First-principles data

Task: estimate the r2SCAN+U result for BaBi2CoO2(PO4)2 (space group P21/c, #14).
Answer: theoretical energy band gap 3.38 eV

Task: estimate the hybrid DFT (HSE06) result for RbK2TaSe4 (space group I-42m, #121).
Answer: theoretical energy band gap 2.81 eV

Task: estimate the r2SCAN+rVV10 result for Rb2PuCl6 (space group P63mc, #186).
Answer: electron density-of-states effective mass 11 mₑ, conduction-band effective DOS at 300 K 8.8e+20 cm^-3, energy difference from the first conduction band to the next with the same spin 0.00 eV, energy of the opposite-spin conduction band minimum above the CBM 1.06 eV, hole mass 5.0 mₑ and mdh* 7.9 mₑ

Q: What does r2SCAN+U shifted to the HSE06 gap give for Bi2NiO6 (space group Pnnm, #58)?
A: The theoretical blueshift of the absorption onset from the bandgap is 0.25 eV, the optical absorption edge at 10 μm⁻¹ (direct transitions only) is 0.95 eV, the linear absorption coefficient (direct transitions, 589 nm) is 12 per μm and the ideal solar conversion efficiency of a 0.5 micron thick PV cell without phonon-assisted absorption is 17.5 %.